Crystal & Symmetry & Case & Theory & Work function Φ [eV] \\
\hline
Hf3Si & I4/mmm & (101) surface, ending in half a plane of Si over Hf & r2SCAN & 3.9 \\
Nb$_{2}$CS MAX phase(10$\bar{1}$1) surface & - & outermost layer S, subsurface Nb and C & r2SCAN & 4.1 \\
Ba$_{8}$Pt$_{5}$(031) surface & Amm2 & outermost layer Ba, subsurface Pt and Ba & r2SCAN & 2.3 \\
Sr$_{2}$Mg$_{3}$Cu$_{2}$(001) surface & C2/m & outermost layer Mg, subsurface Cu & r2SCAN & 3.2 \\
Fe4TmB(10-10) & P6/mmm & terminated by FeB over 4 Fe & r2SCAN & 4.5 \\
La2CoIrO6 & P21/c & (11-3) surface, ending in O over 3 O & r2SCAN & 4.4 \\
Mn7YO12(100) & Im-3 & terminated by 2 O over 2 O and 4 Mn & r2SCAN & 5.3 \\
Sr$_{3}$CaIr$_{2}$O$_{9}$(101) surface & P2$_{1}$/c & outermost layer a half-occupied layer of O, subsurface Sr$_{2}$O$_{0.5}$ (out of Sr$_{3}$O) and O & r2SCAN & 3.0 \\